| formula | system | method | remark | result |
|---|---|---|---|---|
| bare Mo(110) | reaction Mo(MeCp)(CO)2(NO) → O* + C8H7MoNO2* (Mo(MeCp)(CO)2(NO) = dicarbonyl(methylcyclopentadienyl)(nitrosyl)molybdenum) at a full inhibitor layer of butanethiol (bound by BuSH → C4H9S* + ½ H2; 5.9 per nm²), less one molecule per cell,, 1.54 nm² cell | rev-vdW-DF2//r2SCAN+rVV10 | not checked against measurements; the inhibitors move aside, over an unknown barrier | E(adsorbed products) − E(separated reactants) -3.98 eV |
| clean ruthenium (0001) surface | reaction [C4H9S]* + MoO2Cl2 → Cl* + [C4H9S]MoO2Cl* at a full inhibitor layer of butanethiol (bound by BuSH → C4H9S* + ½ H2; 5.7 per nm²), less one molecule per cell,, lateral cell area: 1.57 nm² | optB88-vdW//r2SCAN+rVV10 | not checked against measurements; the separated products may be too high | ΔE$_{r}$ for non-interacting reactants going to non-interacting products 1.19 eV |